[HSE06+D3] Mg2CdCl6 (#12): volume = 23.8 Å³ per atom
[TASK] CN (#58), P = 16 GPa: hole mass (harmonic mean over directions) = 0.568 m_e
[DFT-HSE06] Ta4VMn5 (#123): bulk modulus = 255 GPa
[DFT-PBEsol] Ti4NbCo5 (P4/mmm), at 16 GPa: spin polarisation near the Fermi level = 8.80 %
[SevenNet-0 (machine-learned potential)] CoPt2Cu (#123): volume = 13.8 Å³ per atom
[MACE-MPA-0 (machine-learned potential)] Mg2Y2O5 (#194), fixed Mg2Sc2O5 cell: shear modulus (Hill average) = 38.82 GPa, Young's modulus (Hill average) = 109.8 GPa, elastic constant C11 = 318.8 GPa, elastic constant C12 = 277.2 GPa, elastic constant C13 = 128.3 GPa, elastic constant C33 = 273.4 GPa
[HISS] Fe6PtPdNi2 (#99): calculated band gap = 0.00 eV
[HSE06+D3] Ag4SF2 (#139): calculated smallest direct gap = 3.519 eV
[DFT-HSE06] BaCoS2O8 (#148): calculated band gap = 5.03 eV
[MACE-MPA-0 (machine-learned potential)] BiScOS2 (#129): volume = 19.7 Å³ per atom
[DFT-r2SCAN] B3AlN4 (#38): shear modulus (Hill average) = 224.5 GPa, Young's modulus (Hill average) = 543.9 GPa, Poisson's ratio (Hill average) = 0.211, Vickers hardness (empirical estimate) = 33.90 GPa, longitudinal speed of sound in a polycrystal = 13.42 km/s
[MACE-MPA-0+D3(BJ) (machine-learned potential)] As4SO7 (#2): bulk modulus = 15 GPa
[DFT-r2SCAN] Fe2Ir2Pd3 (#160), fixed Fe2Co2Pd3 cell: density of states within about 0.2 eV of the Fermi level = 0.943 states/eV per atom, spin polarisation near the Fermi level = 0.76 %, largest spin moment on one atom = 3.223 μB
[B3LYP] MgB2Te4 (I4/m): volume = 28.9 Å³ per atom
[DFT-r2SCAN] B2 NiTi, P = 4 GPa: density of states within about 0.2 eV of the Fermi level = 1.236 states/eV per atom, mean Fermi velocity = 3.685 10⁵ m/s
[DFT-PBEsol] SnZnS2 (#164): bulk modulus = 72 GPa
[DFT-r2SCAN] CoIn4Cu5 (#156) (remark: doubtful): spin polarisation near the Fermi level = -7.34 %
[MS0] W2MoVTe8 (#156): net moment = 0.08 μB per atom
[DFT-HSE06] InAl7P2As6 (#6): mean electron mass = 0.31 electron masses
[DFT-r2SCAN] NaAgS (#67): hole mass (harmonic mean over directions) = 0.812 m_e
[DFT-r2SCAN] K2ZrTiO6 (Cm): volume = 13.4 Å³ per atom
[DFT-PBEsol] Cu2SnSeS2 (#9): density = 5.232 g/cm³, mean distance to the nearest neighbour = 2.308 Å, lattice constant a = 6.714 Å, lattice constant b = 11.60 Å, lattice constant c = 6.731 Å, β of the conventional cell = 109.6 °
[DFT-r2SCAN] RbNa2Bi (#225): energy of formation = -0.50 eV per atom
[rMGGAC] CrB-type YSi (Cmcm): calculated band gap = 0.00 eV [experiment: band gap 0 eV (metallic, no gap)]